Within GGA-PBEsol, the band of the bend of CH bonded to two C and Ru (mixed with the C-C stretch of CH3 bonded to C; C-C stretch of CH2 bonded to C and Ru; the higher in wavenumber of 2 such; one mode per cell) at the reacting site after the step O-H* + Ru(EtCp)(dmpd) → O-Ru(dmpd)* + EtCpH (dmpd = 2,4-dimethylpentadienyl) on SiO2(101) (α-cristobalite, 4.9 single silanols/nm²) (1.6 nm² cell) (remark: such values missed their lab check in r2SCAN+rVV10; the product may have lower forms) is found to have a harmonic frequency of 1172 cm^-1. La on Hf's site next to La on Hf's site in monoclinic HfO2 (P21/c) (charge -1, spin 1/2, about C1 symmetry, nucleus: O with 3 Hf at 2.06 to 2.13 Å, 2.51 Å from the atom with the most spin) was studied in PBEsol on HSE06 geometries (remark: this charge is never the stable one; the sign means little, as η is near 1), where its oxygen-17 quadrupole coupling constant (QCC) equals -1.52 MHz.